DFT results

## clean Mo(110) vs. amorphous SiO$_{2}$ with 4.1 OH/nm², initial uptake of tricarbonyl(cycloheptatriene)molybdenum after the inhibitor 3-hexyne (100 Pa; a full layer wherever it stays), under 10 Pa of precursor
transition-state theory on r²SCAN+rVV10 (no better than guessing on published processes) results
remark: this method missed its lab check on sticking probabilities; first steps on ideal surfaces, not a film's selectivity; one patch of a glass that a learned potential made; the slab has a lower form; this approach missed its lab check on selectivity; uptake on Mo(110) is rough; uptake on SiO2 may be too low
log10 of the uptake rate on Mo(110) over that on SiO2 (150 °C): -18.9